First-principles data

Crystal, Case, Theory, Remark, Result
Al(CH3)2 on Al-terminated ZrAl3(110) with the ZrAl₃-type (D0₂₃) structure, -, rev-vdW-DF2, "some starts fell apart, so it may be short-lived", shortest Al(adsorbate)–Al(surface) bond length 2.66 Å; nearest-neighbour Al_ads–Zr_surf distance 2.79 Å; nearest-neighbour C_ads–Al_surf distance 2.18 Å; longest intra-adsorbate Al-C bond length 2.25 Å; d_C–H of the adsorbed species 1.10 Å
Al(Me-amd)(C2H5) adsorbate on Al-terminated NiAl(100), "Me-amd: N,N'-dimethylacetamidinate", rev-vdW-DF2, -, shortest Al(adsorbate)–Al(surface) bond length 2.59 Å; nearest-neighbour N_ads–Al_surf distance 1.98 Å; nearest-neighbour C_ads–Al_surf distance 2.12 Å; d_Al–C of the adsorbed species 1.99 Å; maximum C-C bond length within the adsorbate 1.54 Å; d_Al–N of the adsorbed species 2.02 Å